Computed values

Compound	System	Method	Remark	²H QCC (C_Q) [MHz]	Asymmetry parameter of the nuclear quadrupole interaction
reduced-density amorphous InGaZnO4 (ρ = 5.24 g cm⁻³)	H atom (of a hydroxyl; nearest O at 0.967 and 2.29 Å; its O has In at 2.12 Å (which has 5 O), Zn at 2.19 Å (5 O), In at 2.32 Å (5 O)) at interstitial H (charge -1; as a hydroxyl; nearest metals Zn at 2.4 Å, In at 2.7 Å, Zn at 2.8 Å, In at 2.9 Å and In at 2.9 Å)	LAK on r2SCAN geometries	such values missed their lab check, which had only other elements; a learned potential made the glass; it may ionize in a larger cell; metals trap two of the electrons, and in HSE06 such forms are almost never as stable as charge +1	0.294	0.03